Computed values

| Formula | Symmetry | Case | Functional | Remark | ΔE_sub [eV] |
|---|---|---|---|---|---|
| Zn4S3Te | R3m, rhombohedral | Cl_Te defect (site 2 of 2), 1 in 6 | GGA-PBEsol | - | 0.1 |
| Pd2AsTe | P21/c, monoclinic | Sn_As defect, 1 in 8 | SevenNet-l3i5 (machine-learned potential) | doubtful: it relaxed to a cell whose proportions differ from the given one's by over 8% | -0.4 |
| indium aluminum phosphide (InAlP2) | I-42d, tetragonal | Zn_In defect, 1 in 8 | DFT-LDA | doubtful: it includes the strain energy of another functional's geometry | 0.8 |
| Ag2ZnSnS4 (silver zinc tin sulfide) | I-42m, tetragonal | As_Sn defect, 1 in 4 | HSE | doubtful: it includes the strain energy of another functional's geometry | 2.1 |